Calculated properties

When a Ti_i center in elemental silicon (charge +1, spin 3/2, about Td symmetry, nucleus: Si with 4 Si at 2.36 Å, 8.06 Å from the atom with the most spin, mean of 24 alike) is calculated with HSE06 (remark: the isotropic part lacks core polarization), the ²⁹Si a_iso is -1.12 MHz and the anisotropic ²⁹Si hyperfine constant b (A∥ = a + 2b) is -0.05 MHz.